At the hybrid DFT (HSE06) level, BaSrSnO4 (space group Cmcm) (remark: without LO-TO splitting) shows a top zone-centre optical mode of 763 cm^-1.

At the PET-OMat-S (machine-learned potential) level, Hf₃NNi (space group Cmcm) (remark: without LO-TO splitting) shows a top zone-centre optical mode of 499 cm^-1.

At the PET-OMAD-S (machine-learned potential) level, Nb₅Ta (space group C2/m) (remark: without LO-TO splitting) shows a top zone-centre optical mode of 183 cm^-1.

At the DFT-PBEsol level, ordered PbS₀.₆Se₀.₄ (space group R3̄m) (uniaxial strain ∥ [0001]: -1.5%) (remark: without LO-TO splitting) shows a top zone-centre optical mode of 227 cm^-1.

At the hybrid DFT (HSE06) level, As₃CuHf₂ (space group P4̄m2) (at the lattice parameters of CuHf₂Sb₃) (remark: without LO-TO splitting) shows a top zone-centre optical mode of 153 cm^-1.

At the DFT-PBEsol level, Mg₂Pb₂S₅Sn (space group R3m) (P = 1 GPa) (remark: without LO-TO splitting) shows a top zone-centre optical mode of 320 cm^-1.

According to DFT-PBEsol, Au₂MgO₄ (space group I4₁/a) (remark: without LO-TO splitting) has a top zone-centre optical mode of 623 cm^-1.

At the DFT-PBEsol level, Mg₂NbO₆Sc (space group C2/m) (remark: without LO-TO splitting) shows a top zone-centre optical mode of 793 cm^-1.

At the PET-OMAD-S (machine-learned potential) level, BaCu4As2 (space group Cmmm) (at 15 GPa) (remark: without LO-TO splitting) shows a top zone-centre optical mode of 308 cm^-1.

At the PET-MAD-S 1.6 (machine-learned potential) level, YTeF (space group R-3m) (remark: without LO-TO splitting) shows a top zone-centre optical mode of 418 cm^-1.

At the DFT (r2SCAN) level, LuO₃ (space group Cmcm) (remark: without LO-TO splitting) shows a top zone-centre optical mode of 1188 cm^-1.

At the PET-OMat-S (machine-learned potential) level, ordered Sn₁.₅Si₀.₅Pb₃ (space group R3m) (remark: without LO-TO splitting) shows a top zone-centre optical mode of 254 cm^-1.

At the rev-vdW-DF2 level, Sn2PtTe6 (space group P-3m1) (remark: without LO-TO splitting) shows a top zone-centre optical mode of 155 cm^-1.

According to DFT (r2SCAN), FrLaS2 (space group P63/mmc) (on the lattice of FrLuS2) (remark: without LO-TO splitting) has a top zone-centre optical mode of 321 cm^-1.

According to DFT (r2SCAN), F₆Li₂Pb (space group P3̄1m) (remark: without LO-TO splitting) has a top zone-centre optical mode of 516 cm^-1.

According to PET-OMat-S (machine-learned potential), Cd₂K₂SnTe₄ (space group C2/m) (remark: without LO-TO splitting) has a top zone-centre optical mode of 157 cm^-1.